[harmonic transition-state theory on r2SCAN+rVV10//rev-vdW-DF2] elementary step Mo(N(CH₃)₂)4* → Mo(CH₃NCH₂)(N(CH₃)₂)3* + H* on the O-covered Mo(110) surface (11.4 O atoms nm⁻²), surface cell area 1.75 nm² (remark: the same calculation in rev-vdW-DF2 missed its lab check on clean surfaces' barriers; the layer has a lower arrangement that the search missed; any barrier to entering the layer is left out; may be too fast, as any rise to the separated fragments isn't counted): log10 of the reactive sticking coefficient at 300 °C, neglecting site blocking by the layer = 0.0
[harmonic transition-state theory on RPBE//rev-vdW-DF2] reaction CH4* → CH3* + H* on Al-terminated RuAl(100) precovered with 5.6 CH3 per nm², surface cell area 1.07 nm²: log10 of the reactive sticking coefficient at 300 °C, neglecting site blocking by the layer = -19.4
[harmonic transition-state theory on RPBE//rev-vdW-DF2] reaction Ru(acac)2(CO)2* → Ru(acac)(CO)2* + acac* on Ru(0001) precovered with 1.9 acac per nm², 1.59 nm² cell, acac: acetylacetonate (remark: a lower path may have been missed; any barrier to entering the layer is left out; DFT didn't follow the whole path; may be too fast, as any rise to the separated fragments isn't counted): log10 of the reactive sticking coefficient at 300 °C, neglecting site blocking by the layer = -34.6
[harmonic transition-state theory on r2SCAN+rVV10//rev-vdW-DF2] reaction [CH3][N]1[SiH]2[N]([CH3])[C]12[CH3]* → cyclo[C(CH3)(NCH3)N(CH3)SiH]* on Ir(111) (remark: the same calculation in rev-vdW-DF2 missed its lab check on barriers; it probably has a faster way to split; further bonds break past the saddle): log10 of the reaction probability per gas-surface collision at 300 °C = 0.0
[harmonic transition-state theory on optB88-vdW//rev-vdW-DF2] the reaction SiH3OC(CH3)(CHC(CH3)(O))* → SiH2OC(CH3)(CHC(CH3)(O))* + H* on Rh(111) (remark: the same calculation in rev-vdW-DF2 missed its lab check on barriers; the path may rise further; the barrier may be far too high, as the path may not begin at the reactant's lowest pose; it probably has a faster way to split; only an estimate, as no saddle converged; a reactant or product has no intact minimum; further bonds break past the saddle): log10 of the reaction probability per gas-surface collision at 300 °C = 0.0
[harmonic transition-state theory on RPBE//rev-vdW-DF2] the reaction MoOBr4* → MoBr4* + O* on Si-terminated hexagonal MoSi2(10-11) (remark: only an estimate, as no saddle converged; further bonds break past the saddle): log10 of the reaction probability per gas-surface collision at 300 °C = 0.0
[harmonic transition-state theory on optB88-vdW//rev-vdW-DF2] the reaction SiH3Cl* → SiH2Cl* + H* on Si-terminated C54-TiSi2(111) precovered with 10.3 Cl per nm², 1.36 nm² cell (remark: the same calculation in rev-vdW-DF2 missed its lab check on clean surfaces' barriers; the layer has a lower arrangement that the search missed; the surface itself rearranges; counts from the reactant's rearranged layer; the top may be too high, as its layer is in a higher form than the reactant's; may include a further rebuilding of the surface): log10 of the reactive sticking coefficient at 300 °C, neglecting site blocking by the layer = -12.2
[harmonic transition-state theory on rev-vdW-DF2] the reaction Al(CH3CH(CH2)CH3)3* → Al(CH3CH(CH2)CH3)2* + CH3CH(CH2)CH3* on Al-terminated θ-CuAl2(001) precovered with 2.7 CH3CH(CH2)CH3 per nm², 1.83 nm² cell (remark: this method missed its lab check on clean surfaces' barriers; the layer rearranges into a higher form than its reference, and a lower one may exist; the search may have missed a lower arrangement of the layer; no saddle, as the path falls straight to the products; may be too fast, as any rise to the separated fragments isn't counted): log10 of the reactive sticking coefficient at 300 °C, neglecting site blocking by the layer = -0.1
[harmonic transition-state theory on r2SCAN+rVV10//rev-vdW-DF2] the reaction Al(CH3)3* → Al(CH3)2* + CH3* on Al/Ni-terminated NiAl(110) precovered with 8.5 CO per nm², 0.94 nm² cell (remark: the same calculation in rev-vdW-DF2 missed its lab check on clean surfaces' barriers; the barrier may be far too high, as the top wasn't joined to the reactant; any barrier to entering the layer is left out; no saddle, as the path falls straight to the products): log10 of the reactive sticking coefficient at 300 °C, neglecting site blocking by the layer = -6.0
[harmonic transition-state theory on optB88-vdW//rev-vdW-DF2] H atom transfer from adsorbed Si₃H₈ to the Si-terminated CoSi₂(111) surface, leaving SiH₃SiH₂SiH₂* (remark: the same calculation in rev-vdW-DF2 missed its lab check on barriers; the saddle is mainly another motion than the bond's breaking): log10 of the reaction probability per gas-surface collision at 300 °C = -1.8
[harmonic transition-state theory on r2SCAN+rVV10//rev-vdW-DF2] the reaction SiI3OC(CH3)(CHC(CH3)(O))* → acac* + SiI3* on Si-terminated MnP-type RhSi(011) (axes b < a < c), acac: acetylacetonate (remark: the same calculation in rev-vdW-DF2 missed its lab check on barriers; only an estimate, as no saddle converged; a reactant or product has no intact minimum; further bonds break past the saddle): log10 of the reaction probability per gas-surface collision at 300 °C = 0.0